Calculated properties

formula & theory & remark & result \\
\hline
In0.5625Ga0.4375As/Al0.3125Ga0.6875As0.625Sb0.375 on InP(001) & HSE06+SOC & - & conduction band offset E_c(second layer) − E_c(first layer) 0.692 eV; valence band offset E_v(first layer) − E_v(second layer) -0.211 eV; calculated band gap of the first layer 0.601 eV; calculated band gap of the second layer 1.08 eV \\
Hg0.0625Zn0.9375Te/MgS0.9375Se0.0625 on InP(001) & HSE06+SOC & - & conduction band offset E_c(second layer) − E_c(first layer) -0.0372 eV; valence band offset E_v(first layer) − E_v(second layer) 2.34 eV; calculated band gap of the first layer 1.81 eV; calculated band gap of the second layer 4.12 eV \\
In0.125Ga0.875As0.6875Sb0.3125/AlAs heterojunction, strained to GaAs (001) & HSE06+SOC & - & conduction band offset E_c(second layer) − E_c(first layer) 0.112 eV; valence band offset E_v(first layer) − E_v(second layer) 1.11 eV; calculated band gap of the first layer 0.745 eV; calculated band gap of the second layer 1.97 eV \\
In0.6875Ga0.3125As/AlAs0.25Sb0.75 on In0.625Al0.375As(001) & HSE06+SOC & - & conduction band offset E_c(second layer) − E_c(first layer) 1.05 eV; valence band offset E_v(first layer) − E_v(second layer) -0.182 eV; calculated band gap of the first layer 0.464 eV; calculated band gap of the second layer 1.33 eV \\
InAs/In0.875Al0.125As0.625P0.375 on InP(001) & HSE06+SOC & - & conduction band offset E_c(second layer) − E_c(first layer) 0.349 eV; valence band offset E_v(first layer) − E_v(second layer) 0.295 eV; calculated band gap of the first layer 0.319 eV; calculated band gap of the second layer 0.963 eV \\
β-Al0.25Ga1.75O3/β-Al1.5Ga0.5O3 on β-Al0.75Ga1.25O3(001) & a dielectric-dependent hybrid+SOC & - & conduction band offset E_c(second layer) − E_c(first layer) 1.16 eV; calculated band gap of the first layer 5.41 eV; calculated band gap of the second layer 6.83 eV \\
In0.875Ga0.125As/Al0.6875Ga0.3125As0.5Sb0.5 on InP(001) & HSE06+SOC & - & conduction band offset E_c(second layer) − E_c(first layer) 1.19 eV; valence band offset E_v(first layer) − E_v(second layer) -0.00141 eV; calculated band gap of the first layer 0.369 eV; calculated band gap of the second layer 1.56 eV \\
β-Al0.25In0.25Ga1.5O3/β-Al1.5In0.25Ga0.25O3 heterojunction, strained to β-Ga2O3 (001) & a dielectric-dependent hybrid+SOC & - & conduction band offset E_c(second layer) − E_c(first layer) 0.859 eV; calculated band gap of the first layer 5.04 eV; calculated band gap of the second layer 6.21 eV \\
CdSe/CdS0.5Te0.5 on ZnTe(001) & HSE06+SOC & - & conduction band offset E_c(second layer) − E_c(first layer) 0.310 eV; valence band offset E_v(first layer) − E_v(second layer) -0.402 eV; calculated band gap of the first layer 1.38 eV; calculated band gap of the second layer 1.29 eV \\
In0.5Al0.1875Ga0.3125As/In0.1875Al0.8125As0.9375Sb0.0625 heterojunction, strained to InP (001) & HSE06+SOC & - & conduction band offset E_c(second layer) − E_c(first layer) 0.589 eV; valence band offset E_v(first layer) − E_v(second layer) 0.137 eV; calculated band gap of the first layer 0.931 eV; calculated band gap of the second layer 1.66 eV \\
Al0.1875Ga0.8125N/AlN heterojunction, strained to AlN (0001) & HSE06+SOC & - & conduction band offset E_c(second layer) − E_c(first layer) 1.22 eV; calculated band gap of the first layer 3.69 eV; calculated band gap of the second layer 5.64 eV \\
In0.125Al0.75Ga0.125N/AlN heterojunction, strained to Al0.25Ga0.75N (0001) & HSE06+SOC & - & conduction band offset E_c(second layer) − E_c(first layer) 0.913 eV; calculated band gap of the first layer 4.11 eV; calculated band gap of the second layer 5.22 eV \\
GaAs0.5Sb0.5/In0.25Al0.75As heterojunction, strained to In0.21Ga0.79As (001) & HSE06+SOC & - & conduction band offset E_c(second layer) − E_c(first layer) 0.166 eV; valence band offset E_v(first layer) − E_v(second layer) 0.933 eV; calculated band gap of the first layer 0.833 eV; calculated band gap of the second layer 1.93 eV \\
In0.375Ga0.625As/In0.5625Al0.25Ga0.1875P heterojunction, strained to In0.125Ga0.875As (001) & HSE06+SOC & - & conduction band offset E_c(second layer) − E_c(first layer) 0.623 eV; valence band offset E_v(first layer) − E_v(second layer) 0.701 eV; calculated band gap of the first layer 0.792 eV; calculated band gap of the second layer 2.12 eV \\
In0.3125Ga0.6875As0.6875P0.3125/In0.5625Al0.4375P heterojunction, strained to GaAs (001) & HSE06+SOC & - & conduction band offset E_c(second layer) − E_c(first layer) 0.318 eV; valence band offset E_v(first layer) − E_v(second layer) 0.641 eV; calculated band gap of the first layer 1.24 eV; calculated band gap of the second layer 2.20 eV \\
PbTiO3/NaSbO3 heterojunction, strained to SrTiO3 (001) & a dielectric-dependent hybrid+SOC & this method failed a lab check: barrier for electrons & conduction band offset E_c(second layer) − E_c(first layer) -1.06 eV \\
NaSbO3/PbGeO3 heterojunction, strained to CaTiO3 (001) & a dielectric-dependent hybrid+SOC & this method failed a lab check: barrier for electrons & conduction band offset E_c(second layer) − E_c(first layer) -1.22 eV \\
Al0.125Ga0.875N/In0.375Ga0.625N heterojunction, strained to In0.125Ga0.875N (0001) & HSE06+SOC & - & conduction band offset E_c(second layer) − E_c(first layer) -1.02 eV; calculated band gap of the first layer 3.25 eV; calculated band gap of the second layer 1.87 eV \\
Zn0.5625Cd0.4375Te/MgSe0.375Te0.625 on Zn0.625Cd0.375Te(110) & HSE06+SOC & - & conduction band offset E_c(second layer) − E_c(first layer) 0.315 eV; valence band offset E_v(first layer) − E_v(second layer) 0.933 eV; calculated band gap of the first layer 1.59 eV; calculated band gap of the second layer 2.84 eV \\
Zn0.9375Mg0.0625Se/AlP on GaAs0.4375P0.5625(110) & HSE06+SOC & this method failed a lab check: barrier for electrons & conduction band offset E_c(second layer) − E_c(first layer) -0.228 eV \\
In0.5Ga0.5As0.9375Sb0.0625/InAs heterojunction, strained to InP (001) & HSE06+SOC & - & conduction band offset E_c(second layer) − E_c(first layer) -0.186 eV; valence band offset E_v(first layer) − E_v(second layer) -0.0577 eV; calculated band gap of the first layer 0.562 eV; calculated band gap of the second layer 0.319 eV \\
β-Al0.25Ga1.75O3/β-Al1.25In0.25Ga0.5O3 heterojunction, strained to β-Al0.5Ga1.5O3 (001) & a dielectric-dependent hybrid+SOC & - & conduction band offset E_c(second layer) − E_c(first layer) 0.470 eV; calculated band gap of the first layer 5.35 eV; calculated band gap of the second layer 6.00 eV \\
MgS/ZnS0.25Se0.75 on GaAs(001) & HSE06+SOC & - & conduction band offset E_c(second layer) − E_c(first layer) -0.556 eV; valence band offset E_v(first layer) − E_v(second layer) -1.55 eV; calculated band gap of the first layer 4.53 eV; calculated band gap of the second layer 2.42 eV \\
NaSbO3/PbSn0.25Ti0.75O3 on SrTiO3(001) & a dielectric-dependent hybrid+SOC & this method failed a lab check: barrier for electrons & conduction band offset E_c(second layer) − E_c(first layer) 1.11 eV \\